compound	space group	system	method	r_min(Re–P), charge state q = +2 [angstrom]	Re off-site displacement, q = +2 [angstrom]	r_min(Re–P), charge state q = +1 [angstrom]	Re off-site displacement, q = +1 [angstrom]	r_min(Re–P), charge state q = 0 [angstrom]	Re off-site displacement, q = 0 [angstrom]
cubic ordered In0.25Al0.75P	P-43m	Re at the Al position (ReAl), ordered alloy	DD-RSH-CAM	2.30	0.02	2.31	0.01	2.31	0.01